First-principles data

crystal  symmetry  case  method  remark  result
diamond cubic elemental silicon  -  vacancy–N complex (V_Si–N_Si), charge 0, Cs symmetry, local vibrational mode: the 2nd highest of 2  r2SCAN  -  harmonic wavenumber ν̃ 669 cm-1; harmonic frequency calculated in the 64-atom host supercell with one k-point 660 cm-1; harmonic frequency ω with nitrogen-15 substituted for the defect's nitrogen-14 atom 651 cm-1; harmonic frequency with one ²⁸Si atom 1.84 Å from the defect's N replaced by ³⁰Si 666 cm-1
α-cristobalite SiO2(101) with 4.9 single silanols per nm²  -  band of the torsion of OH bonded to Si (one mode per cell) at the reacting site after the step O-HfCl3* + N2H4 → O-HfCl2(NHNH2)* + HCl (earlier: HfCl4 binds at O-H and loses Cl as HCl), 1.6 nm² cell  r2SCAN+rVV10  such values missed their lab check in r2SCAN+rVV10; the product may have lower forms  band position (harmonic approximation) 775 cm-1; harmonic freq. (deuterated, H → D) 563 cm-1
(0001) surface of β-Si₃N₄ bearing 6.0 NH₂ and 6.0 NH per square nanometer  -  gain peak (mostly the scissor of NH2 bonded to two Si) in the infrared difference spectrum (after less before, reacting groups only, field normal to the surface, 20 cm-1 line width) of the step N-MoCl4* + NH3 → N-MoCl3(NH2)* + HCl (earlier: MoCl5 binds at N-H and loses Cl as HCl; one surface proton had also moved), 1.5 nm² cell  r2SCAN+rVV10  such values missed their lab check in r2SCAN+rVV10; the product may have lower forms  band position (harmonic approximation) 1597 cm-1
polar orthorhombic hafnium(IV) oxide  Pca2₁  Ti–C complex (Ti_Hf–C_O), charge -2, at a 4-fold site of O, C1 symmetry, local vibrational mode: the only one, mainly a stretch of Ti-C  PBEsol at r2SCAN's lattice  its lab check passed, but had no case like this  harmonic wavenumber ν̃ 867 cm-1